Computed values

We ran r2SCAN+rVV10 on orthorhombic Pd3AgZn2Te2 [Pmma, orthorhombic] and found that its theoretical density is 9.37 g cm⁻³, its formation energy with respect to competing phases is 156 meV atom⁻¹, its cohesive energy of the solid is 3.39 eV/atom and its density of states at the Fermi level is 0.38 per eV per atom. When monoclinic CsSnCl3 is calculated with r2SCAN+rVV10, the theoretical density is 3.59 g cm⁻³, the formation energy with respect to competing phases is -19 meV atom⁻¹ and the cohesive energy of the solid is 3.36 eV/atom. Experiment gives it a density of 3.46 g/cm³ (monoclinic, single crystal, X-ray density). When monoclinic NiRuSe4 [P21/c, monoclinic] is calculated with r2SCAN meta-GGA, the enthalpy of formation is -0.4 eV/atom. When Li4Ti3O8 [C2] is calculated with r2SCAN meta-GGA, the theoretical density is 3.53 g cm⁻³ and the cohesive energy of the solid is 5.79 eV/atom.